First-principles data

[rev-vdW-DF2] molybdenum(VI) dichloride dioxide (space group No. 9) (remark: has imaginary modes): nearest Cl–Mo separation = 2.303 angstrom, nearest Cl–O separation = 2.875 angstrom, nearest Mo–O separation = 1.730 angstrom, shortest O-O interatomic distance = 2.710 angstrom